| Compound | Space group | Theory | Result |
|---|---|---|---|
| C18H16N14O2Zn | P-1, no. 2 | r2SCAN+rVV10 | mean Bader basin volume (Zn) 9.2 Å³; mean Bader basin volume (C) 9.4 Å³; mean Bader basin volume (O) 17.0 Å³; mean Bader basin volume (N) 12.6 Å³; mean Bader basin volume (H) 4.7 Å³ |
| β-K2SO4-type rubidium tetrachlorocobaltate(II) | - | r2SCAN+U+rVV10 | magnetisation 0.085 T |